Computed values

When Ba3AgCoFeO8 (Cm, monoclinic) is calculated with r2SCAN+U, the volume is 16 Å³/atom.

When AgHgSbTe3 (Cc, monoclinic) is calculated with PBE, the density is 6.18 g/cm³, the energy above competing phases is 55 meV/atom and the cohesive energy is 2.17 eV/atom.

When CoTcO3 (R3, rhombohedral) is calculated with r2SCAN, the density is 6.41 g/cm³, the energy above competing phases is 73 meV/atom and the cohesive energy is 5.31 eV/atom.

When chalcopyrite LiInTe2 (I-42d, tetragonal) is calculated with r2SCAN+rVV10, the density is 4.79 g/cm³, the energy above competing phases is -31 meV/atom and the cohesive energy is 3.07 eV/atom. As measured, it has a density of 4.87 g/cm³ (tetragonal).

We ran PBE on GdTiGe (I4/mmm) and found that its formation energy is -0.7 eV/atom.

We ran r2SCAN on Li2CaEu2F8 (I4/mmm, tetragonal) (remark: the magnetic order is undecided) and found that its magnetic moment is 1.1 μB/atom.

When HgMo6Se6S2 (R-3, rhombohedral) is calculated with r2SCAN, the formation energy is -0.6 eV/atom.

When Cs3Fe4(PO4)4 (P1) is calculated with r2SCAN, the density is 3.58 g/cm³, the energy above competing phases is 39 meV/atom and the states at Fermi level is 0.46 per eV per atom.

When Ti2Pd2In (P4/mbm, tetragonal) is calculated with r2SCAN, the density is 8.30 g/cm³, the cohesive energy is 4.53 eV/atom and the states at Fermi level is 0.787 per eV per atom.

When Mn5Ga2Cl12 (Pm) is calculated with r2SCAN+U+rVV10, the volume is 25 Å³/atom.

We ran a learned potential, which relaxed it where DFT didn't on NaFeSe (P4/nmm) and found that its volume, as a learned potential alone relaxes it is 17.92 Å³ per atom, its formation energy, as a learned potential alone relaxes it is -0.591 eV per atom and its energy above rivals, as a learned potential alone relaxes it is 191 meV per atom.

When KGdPt5Cd2 (R-3m) is calculated with r2SCAN, the bulk modulus is 126 GPa.